DFT results

Formula & Symmetry & Theory & Result \\
\hline
La3MgIn & C2/m & r2SCAN meta-GGA & La 5d projected DOS at the Fermi level (states/eV per La atom) 0.85; La 4f projected DOS at the Fermi level (states/eV per La atom) 0.093; In 5s projected DOS at the Fermi level (states/eV per In atom) 0.027; In 5p projected DOS at the Fermi level (states/eV per In atom) 0.40 \\
V2O3F2 & P-1 & r2SCAN+U & net spin moment 0.29 μ_B/atom \\
Pd$_{3}$CaF$_{9}$ & Cc, No. 9 & r2SCAN meta-GGA & elastic stiffness constant C$_{46}$ 4.7 GPa \\
Ga$_{5}$ZnBa$_{2}$ & Cmcm, No. 63 & r2SCAN meta-GGA & lightness (L*) 78; CIELAB a* (+ red, − green) -1; CIELAB b* (+ yellow, − blue) 0.00; C* value in CIELAB color space 1 \\
IrRh$_{3}$Y$_{4}$ & P4/mmm, No. 123 & r2SCAN meta-GGA & minimum Y–Ir interatomic distance 2.95 Å; minimum Y–Rh interatomic distance 2.95 Å \\
Al$_{3}$Ga$_{2}$Hf & P$\bar{4}$m2, No. 115 & r2SCAN meta-GGA & avg. Im ε$_{inter}$ for λ from 800 to 2500 nm 32 \\
gadolinium tritelluride (GdTe$_{3}$) & Cmcm, No. 63 & r2SCAN+rVV10 & mean atoms-in-molecules (AIM) charge on Gd 1.70 e; mean atoms-in-molecules (AIM) charge on Te -0.57 e \\
Ga2NiTm & Cmcm, no. 63 & r2SCAN meta-GGA & elastic stiffness constant C$_{44}$ 69.0 GPa; elastic stiffness constant C$_{55}$ 107 GPa; elastic stiffness constant C$_{66}$ 50.1 GPa \\
Zn$_{12}$Sc & I4/mmm, No. 139 & r2SCAN meta-GGA & unscreened intraband plasma energy 5.78 eV; smallest eigenvalue of the unscreened plasma frequency tensor 5.05 eV; position of the lowest plasmon resonance 12.37 eV; solar absorptivity of the opaque material 33 %; fraction of daylight transmitted by a 10-nm-thick film 10 %; width of the photon-energy range with hyperbolic dispersion 0.00 eV \\
potassium pyrosulfate (K$_{2}$S$_{2}$O$_{7}$) & C2/c, No. 15 & GW (G0W0@r2SCAN) & calculated band gap E$_{g}$ 9.53 eV \\
InZrAg$_{2}$ & P4mm, No. 99 & r2SCAN meta-GGA & ε$_{2}$^inter(3 eV) 19; ε$_{2}$^inter(5 eV) 6.7 \\
C$_{9}$H$_{7}$NS & P2$_{1}$2$_{1}$2$_{1}$, No. 19 & r2SCAN+rVV10 shifted to the HSE06 gap & direct optical absorption onset E$_{onset}$ at 1 μm⁻¹ 3.74 eV; calculated absorption onset relative to the band gap 0.01 eV; direct optical absorption onset E$_{onset}$ at 10 μm⁻¹ 3.75 eV; direct optical absorption coefficient α at λ = 589 nm 0.00 per μm; η$_{max}$ of an ideal 0.5 μm thick solar cell (direct transitions only) 0.4 % \\
PtSbS$_{4}$ & C2/m, No. 12 & r2SCAN+rVV10 & unscreened intraband plasma energy 2.02 eV; smallest eigenvalue of the unscreened plasma frequency tensor 1.37 eV; position of the lowest plasmon resonance 20.44 eV; solar absorptivity of the opaque material 66 %; fraction of daylight transmitted by a 10-nm-thick film 44 %; width of the photon-energy range with hyperbolic dispersion 0.00 eV \\
Zn$_{4}$TaZr & F$\bar{4}$3m, No. 216 & r2SCAN meta-GGA & wavelength of the dip in reflectivity 430 nm; reflectance at the dip minimum 42 % \\
Bi$_{3}$CuHf$_{2}$ & P$\bar{4}$m2, No. 115 & r2SCAN meta-GGA & ΔH$_{f}$ -0.08 eV/atom \\
Pd2CuP & Pnma & r2SCAN meta-GGA & ε$_{2}$^inter(0.5 eV) 76; ε$_{2}$^inter(0.75 eV) 45; ε$_{2}$^inter(1 eV) 27; ε$_{2}$^inter(1.25 eV) 26; ε$_{2}$^inter(1.5 eV) 22; ε$_{2}$^inter(2 eV) 14 \\